crystal; symmetry; case; functional; remark; result
BaLi2S2; No. 139; -; r2SCAN+rVV10, harmonic; -; "r2SCAN frequency of the lowest optical mode at Γ (negative values denote imaginary frequencies) 93 cm-1; highest zone-centre mode frequency from r²SCAN, neglecting LO–TO splitting 437 cm-1; min. cell-doubling phonon freq. (r2SCAN, imaginary as negative) 44 cm-1; phonon ω_min (r2SCAN, negative if imaginary, else 0) 0 cm-1; highest r2SCAN phonon frequency 485 cm-1; centre of gravity of the r²SCAN vibrational density of states 245 cm-1"
Zr2AlFeCa3SiO12; No. 122; -; r2SCAN+U; -; calculated bandgap energy 3.34 eV
CuZrGe(013) slab; No. 62; -; PBEsol; -; work function φ 4.15 eV
NiGeO2; No. 1; -; r2SCAN+U; -; density 5.40 g/cm3
GaNiV6; No. 200; -; r2SCAN; -; formation enthalpy -0.19 eV/atom
Fe3V2Ge; No. 194; -; r2SCAN; -; "maximum atomic magnetic moment μ_max 2.48 μ_B; magnetization 0.00 T; Fermi-level spin polarization magnitude 0.00 %; energy change from FM to the most stable non-FM ordering -21 meV per magnetic atom"
GaTi6C4; No. 63; -; r2SCAN; -; "modulus of elasticity in shear 141 GPa; modulus of elasticity 343 GPa"
V5Se4; I4/m; (310) surface; PBEsol; -; work function φ 4.00 eV
Pd3Te8(21-31) slab; No. 148; -; r2SCAN+rVV10; -; surface energy 0.56 J/m2
CdGeO3 ilmenite(0001) slab; -; -; r2SCAN+rVV10; -; "electron affinity χ from a semilocal functional 3.49 eV; IE (semilocal DFT) 5.84 eV"
SrFe2O9P2; No. 62; -; r2SCAN+U; -; bulk modulus 91 GPa
Sn7Rh2Sr3; No. 65; -; r2SCAN; -; magnetic moment 0.00 Bohr magnetons per atom
Sn4OF6; No. 19; interstitial hydrogen atom (H_i); the study of a defect (r2SCAN, against HSE06's band edges); -; ΔH_f of the defect at E_F = E_VBM + E_g/2 in its most favorable growth limit 1.39 eV
W8Ti8Tl7NaO40F8; No. 8; -; r2SCANh; -; formation enthalpy -2.59 eV/atom
Mg2In2Se5; P-3m1; -; HSE06; -; calculated bandgap energy 1.45 eV
ScLaSi; No. 139; -; PBEsol; -; "Wulff-averaged surface energy 1.01 J/m2; percentage area of the main crystallographic form in the equilibrium habit 39 %; ECS flatness 1.61; Wulff shape elongation 1; sphericity of the equilibrium crystal shape 0.89; nanoparticle formation energy (size 5 nm) -0.427 eV/atom"
AcCs3F6(10-2) slab; No. 14; -; r2SCAN; -; surface energy 0.22 J/m2
layered perovskite In2La2BaO7(100) slab; -; -; r2SCAN; -; surface energy 1.17 J/m2
Ni2TbGe2(105) slab; No. 139; ISPIN = 1; r2SCAN; -; surface energy 1.37 J/m2
Pd6LaSi4; No. 187; -; LDA; -; bulk modulus 185 GPa
MgCdZn2S4; I-42m; (110) surface; r2SCAN; -; surface energy 0.55 J/m2
Ba2O5S; No. 12; -; r2SCAN; -; magnetic moment 0.00 Bohr magnetons per atom
Au2CaP4; No. 70; -; r2SCAN; -; "modulus of elasticity in shear 14 GPa; modulus of elasticity 40 GPa"
zinc-blende CdS; No. 216; -; the study of doping limits (r2SCAN+rVV10, against HSE06's band edges); -; "depth of the n-type pinning level below the bottom of the conduction band -0.87 eV; lowest Fermi level attainable by p-type doping, referenced to the VBM -0.08 eV; larger of the doping-limit offsets E_C − E_lim(n) and E_lim(p) − E_V -0.08 eV"
ordered Mg0.5Hg0.5Te; No. 160; -; r2SCAN+rVV10; no self-trapped carrier was found; self-trapping energy E_ST of a hole 0.00 eV
Cd5SeS4; Cmc21; (310) surface; r2SCAN+rVV10; -; surface energy 0.52 J/m2
Ga4Sb3N; No. 215; -; HSE06; -; calculated bandgap energy 0.00 eV
Ru2SrBa3O9; No. 15; -; r2SCAN; -; "maximum atomic magnetic moment μ_max 1.43 μ_B; magnetization 0.00 T; energy change from FM to the most stable non-FM ordering -54 meV per magnetic atom"
Bi4As2Se3; P-3m1; -; r2SCAN with spin-orbit coupling; -; electronic band gap (r2SCAN meta-GGA, SOC included) 0.06 eV
Cu2GeTeS2; No. 44; iron incorporated on the copper sublattice (Fe_Cu); the study of a defect (r2SCAN, against HSE06's band edges); -; ΔH_f of the defect at E_F = E_VBM + E_g/2 in its most favorable growth limit 0.74 eV
BiGdSe3; No. 62; -; r2SCAN+rVV10; -; magnetic moment 0.00 Bohr magnetons per atom
Au2GeO3; No. 19; -; r2SCAN; -; mean atomic volume 14.6 Å3/atom